LC-ωPBE-D3(BJ)/SMD//B3LYP-D4 predicts that the aqueous oxidation of the Ge-Ge bond of GeH-Ge at a corner of a ten-atom cage cut from germanium and capped with H, as on a (111) face (a cluster model of germanium) by H2O2 (+3 explicit H2O, 1 M etchant, 1-step oxidation) (remark: this method missed its lab check; the change with temperature is unreliable; B3LYP-D4 and ωB97M-V disagree, so the saddle may be misplaced; ωB97M-V's barriers for Ge and SiGe are far above those from measured etch rates) has a log10 of the Eyring rate constant per bond (s⁻¹) at 80 °C and 1 M etchant of -19.2. ωB97M-V/C-PCM//B3LYP-D4 predicts that the aqueous oxidation of the Ge-H bond of GeH(SiH₃)₂-H (a SiGe cluster model) by H₂O₂ with F⁻ (one-step oxidation mechanism, with 3 additional explicit waters, etchant as a preformed complex at 1 M) (remark: this method missed its lab check; the change with temperature is unreliable; B3LYP-D4 and ωB97M-V disagree, so the saddle may be misplaced; probably too high, as this functional overestimates saddles with a long O-O bond; ωB97M-V's barriers for Ge and SiGe are far above those from measured etch rates) has a log₁₀(k_TST/s⁻¹) per bond (80 °C, [preassociated etchant] = 1 M) of -13.4. PBE0-D3(BJ)/SMD//B3LYP-D4 gives the aqueous cleavage of the Si-Si bond of Si(SiH3)2(OH)-SiH3 (a cluster model of silicon) by OH⁻ (4 further explicit waters, etchant at 1 mol/L, associative path) (remark: this method missed its lab check; the change with temperature is unreliable) a log10 of the Eyring rate constant per bond (s⁻¹) at 80 °C and 1 M etchant of 4.9. ωB97M-V/C-PCM//B3LYP-D4 predicts that the wet-etch step in which HCl in water breaks the In-O bond of the In₂O₃ cluster model In(OH)F(H₂O)-OIn(OH)₂(H₂O) (reactants plus 3 explicit H2O, preformed etchant complex conc. 1 M, incoming group attaches to the metal first) (remark: this method missed its lab check; the change with temperature is unreliable; the metal has fewer neighbors than in many solids, so may react far more easily than its film; the metal may hold too few waters; ωB97M-V's barriers on metals are below measured ones; forms with a further bridge, which can be much lower, were left out) has a log₁₀(k_TST/s⁻¹) per bond (80 °C, [preassociated etchant] = 1 M) of 6.2.